Calculated properties

When the dissociation of adsorbed SiH2I into adsorbed SiHI and H on Mo(110) is calculated with harmonic transition-state theory on optB88-vdW//rev-vdW-DF2 (remark: the same calculation in rev-vdW-DF2 missed its lab check on barriers), the log10 of the forward rate constant in s⁻¹ at 200 °C is 12.5, the log10 of the forward rate constant in s⁻¹ at 300 °C is 12.7, the log10 of the forward rate constant in s⁻¹ at 400 °C is 12.8 and the log₁₀(k_−1/s⁻¹), reverse step, per site with θ = 1 for each reacting adsorbate, T = 300 °C is 8.1.
We ran harmonic transition-state theory on optB88-vdW//rev-vdW-DF2 on the reaction cyclo[C(CH2CH2)CH(O)CHCHCHCH]* + O* → cyclo[C(CH2CH)CH(O)CHCHCHCH]* + OH* on Ru(10-11) (remark: the same calculation in rev-vdW-DF2 missed its lab check on barriers) and found that its log10(kf/s⁻¹) at 200 °C, per site at unit coverages is 0.2, its log10(kf/s⁻¹) at 300 °C, per site at unit coverages is 2.5, its log10(kf/s⁻¹) at 400 °C, per site at unit coverages is 4.1 and its log₁₀(k_−1/s⁻¹), reverse step, per site with θ = 1 for each reacting adsorbate, T = 300 °C is 4.2.